gas-phase reaction SiF3(OCH2CF3) → SiF3 + OCH2CF3; a collision-limit estimate on ωB97M(2)//PBE0-D3(BJ) (remark: not checked against measurements); log10(k∞,max/s⁻¹) at 200 °C -38.0; log10(k∞,max/s⁻¹) at 300 °C -27.9; log10(k∞,max/s⁻¹) at 400 °C -20.8
superlattice of alternating rutile TiO2 and SiO2 layers in the (110) orientation, 3 and 1 cation planes in turn, stress-free, space group Pmmm, the ideal rutile cell's axes a ≤ b; DFT-LDA (remark: not checked against measurements; functionals give different space groups); lattice parameter a 4.477 angstrom; b-axis lattice constant 4.477 angstrom; length of lattice vector c 2.853 angstrom; V_cell/Z 28.60 Å^3; largest cell-angle deviation Δθ_max from 90° 0.2 °
SiO2(101) surface in the α-cristobalite phase with a silanol number of 4.9 OH/nm² (single silanols), etch step (*O)3Si(SH) + HF(g) → (*O)3SiF + H2S(g) (HF replacing SH), periodic slab with a lateral area of 1.63 nm²; HSE06-D3(BJ)//r²SCAN+rVV10 with a ωB97M-V cluster correction (remark: r2SCAN+rVV10 missed its lab check on barriers); activation energy E_a with respect to the adsorbed reactant state 1.56 eV; TS energy relative to isolated reactants 1.11 eV; E_a,rev (from adsorbed products) 2.09 eV
single Ru adatom on the Co(0001) surface; r²SCAN+rVV10 (remark: this method missed its lab check on metal adatoms); atomic adsorption energy with respect to the isolated atom (negative means binding) -4.922 eV
polar orthorhombic (Pca21) ZrO2 with Y on 6.25% of the cation sites and compensating vacancies on 1.56% of the O sites, (111) film at -3% biaxial strain, one quasi-random Zr30Y2O63 cell, uniform polarization reversal with oxygen crossing the cation planes, through Pbcm; r²SCAN+rVV10 (remark: not checked against measurements); barrier height for polarization switching 110.4 meV per formula unit; ΔE between final and initial polarization states, E_final − E_initial, with dopants kept on their original sites 9.0 meV per formula unit; half the switched polarization along c 67.7 μC/cm2; out-of-plane P_s 40.9 μC/cm2
gas-phase reaction RuCp(dmpd) + NH3 → RuCp(NH2) + Hdmpd, dmpd: 2,4-dimethylpentadienyl; ωB97M-V//PBE0-D3(BJ) (remark: not checked against measurements; the saddle lies below the separated products; the barrier from the reactants' complex may be much higher); single-step enthalpy barrier at 298 K from separated reactants 108.4 kJ/mol; activation Gibbs energy ΔG‡ at 298 K and 1 bar for a single step, with separated reactants as the zero of energy 156 kJ/mol; activation Gibbs energy ΔG‡ at 500 K and 1 bar for a single step, with separated reactants as the zero of energy 189 kJ/mol; activation Gibbs energy ΔG‡ at 700 K and 1 bar for a single step, with separated reactants as the zero of energy 222 kJ/mol
Pca2₁ ZrO2 with 6.25% Ce on the cation sites, mechanically free, single Zr30Ce2O64 SQS, monodomain, long axis as 1, polarization as 3, sign of P taken from the fluorite reference; DFT (r2SCAN) (remark: not checked against measurements); piezoelectric strain coefficient d33 -2.2 pm/V; piezoelectric strain coefficient d31 -3.7 pm/V; piezoelectric strain coefficient d32 -3.0 pm/V; piezoelectric strain coefficient d15 -3.4 pm/V; piezoelectric strain coefficient d24 8.8 pm/V; film piezoelectric modulus d33,f under substrate clamping, along c -4.22 pm/V
clean (111) surface of rhodium, surface Rh atom (bonded to 9 Rh, and to Cl and Al of the adsorbate; 0.1 Å above the adsorbate-free surface's top heavy atom) beside reacted AlMe2Cl (split into CH3AlCl (on Rh) and CH3 (on Rh)), adsorbate coverage of 1.01 per nm²; RPBE ΔSCF on r²SCAN+rVV10 geometries (remark: its lab check passed, but had no case like this; other products may be lower); Rh 3d5/2 XPS peak position on a Fermi-referenced binding-energy scale calibrated with one measured line 306.99 eV; XPS chemical shift of Rh 3d5/2 from the substrate component -0.23 eV
bare TiN(100) versus amorphous SiO2 with 4.1 OH per nm², initial uptake of bis(ethylbenzene)molybdenum after the inhibitor butanethiol (100 Pa; a full layer wherever it stays), precursor at 10 Pa; transition-state theory on rev-vdW-DF2//r²SCAN+rVV10 (no better than guessing on published processes) (remark: this method missed its lab check on sticking probabilities; first steps on ideal surfaces, not a film's selectivity; one patch of a glass that a learned potential made; the limits are for a further step that takes 1 s or no time; the slab has a lower form; this approach missed its lab check on selectivity; uptake on SiO2 is rough; uptake on TiN(100) is rough); lower-bound log₁₀ uptake-rate ratio, TiN(100)/SiO2, at 150 °C -47.9; lower-bound log₁₀ uptake-rate ratio, TiN(100)/SiO2, at 250 °C -38.8; lower-bound log₁₀ uptake-rate ratio, TiN(100)/SiO2, at 350 °C -32.5; log10 of the TiN(100)/SiO2 uptake rate ratio, upper limit, at 150 °C -45.6; log10 of the TiN(100)/SiO2 uptake rate ratio, upper limit, at 250 °C -34.2; log10 of the TiN(100)/SiO2 uptake rate ratio, upper limit, at 350 °C -26.5
the gas-phase dissociative electron attachment e⁻ + GaF3(thf) → GaF3⁻ + THF, thf: tetrahydrofuran; ωB97M-V//ωB97X-D3(BJ) (remark: not checked against measurements); thermodynamic threshold energy at 0 K -0.42 eV
C54 TiSi2, interstitial H (H_i) diffusion, path: the lowest for long-range travel along one line; DFT (PBEsol) (remark: a rival form or path lies close; not checked against measurements); diffusion barrier at -1.5% volume change under isotropic (hydrostatic) strain 0.454 eV; diffusion barrier at +1.5% volume change under isotropic (hydrostatic) strain 0.428 eV; diffusion barrier at -2% equibiaxial strain in the (001) plane 0.513 eV; diffusion barrier at +2% equibiaxial strain in the (001) plane 0.381 eV; diffusion barrier under uniaxial [100] loading, strain -1% 0.470 eV; diffusion barrier under uniaxial [100] loading, strain +1% 0.413 eV
threefold-coordinated Si atom bonded to two O and one Si near the interface of SiO2 on Si0.75Ge0.25(110) strained to the in-plane lattice constant of Si, 1.4 Å into the amorphous SiO2 from interface 1, total charge 0, reaction: Si-H + H2O → Si-OH + H2; DFT (r2SCAN) (remark: one path at one site in one model; the products have a lower arrangement; not checked against measurements); ΔE of the final state (reference: passivated site alone at q = 0 and free H2O) -0.50 eV
an isolated pair of neutral Mo and Sb atoms, lowest electronic state found, relative to the separate atoms; scalar-relativistic PBE0 (remark: not checked against measurements); interatomic potential at 0.8 Å 607.0 eV; interatomic potential at 0.9 Å 378.8 eV; interatomic potential at 1 Å 246.5 eV; interatomic potential at 1.1 Å 164.0 eV; interatomic potential at 1.2 Å 110.0 eV; interatomic potential at 1.3 Å 74.03 eV
gaseous RhOBr, name: bromooxorhodium; ωB97M-V//ωB97X-D3(BJ) (remark: not checked against measurements; a ground state's spin is unsure); adiabatic ionization energy 9.81 eV
clean amorphous InGaZnO4, C atom (bonded to 2 H and C, and to Ga of the surface) of intact adsorbed C2H4, adsorbate coverage of 0.86 per nm²; HSE06 ΔSCF on r²SCAN+rVV10 geometries (remark: its lab check passed, but had no case like this; one small patch, and a learned potential made the glass; a bond of the surface opens); C 1s BE (vs. E_vac of the adsorbate-free surface, one-point calibration to experiment) 289.56 eV
single Rh atom on freestanding 1H-MoS2 monolayer with two adjacent S column vacancies (four S atoms missing), at the first-order saddle point of the penetration path; r²SCAN+rVV10; out-of-plane distance from the centre plane of the sheet 0.14 angstrom; Rh Bader charge -0.58 e; Rh magnetic moment (Hirshfeld) 0.05 Bohr magnetons; total spin magnetic moment 1 Bohr magnetons; shortest rhodium–molybdenum distance 2.30 angstrom; sheet deformation energy 2.72 eV